Calculations on Mo in place of one Rh atom 2.2 Å below the Rh(111) surface with rev-vdW-DF2 (remark: this method missed its lab check on pure metals) yield an E_sub (Mo replacing Rh, solid Mo and Rh as references) of -1.46 eV and a segregation energy relative to the equivalent site 4.3 Å below the surface (negative if this site is favored) of -0.44 eV.